Simulation summary

rutile SnO2 [P42/mnm], Ta on Sn's site next to a vacancy of Sn, charge -2, spin 1/2, about C1 symmetry, nucleus: Sn with 6 O at 1.97 to 2.10 Å, 5.07 Å from the atom with the most spin / DFT-HSE06 (remark: the isotropic part lacks core polarization) / principal ¹¹⁹Sn hyperfine value (smallest in size) 11.9 MHz / principal ¹¹⁹Sn hyperfine value (middle in size) 14.7 MHz / principal ¹¹⁹Sn hyperfine value (largest in size) 14.8 MHz
α-quartz SiO2 [P3221], Sn on Si's site next to Sn on Si's site, charge -1, spin 1/2, about C1 symmetry, nucleus: Sn with 4 O at 1.93 to 1.97 Å, part of the defect, 1.97 Å from the atom with the most spin / DFT-HSE06 (remark: a lower, rearranged state exists; the isotropic part lacks core polarization) / principal ¹¹⁹Sn hyperfine value (smallest in size) -2141 MHz / principal ¹¹⁹Sn hyperfine value (middle in size) -2169 MHz / principal ¹¹⁹Sn hyperfine value (largest in size) -2347 MHz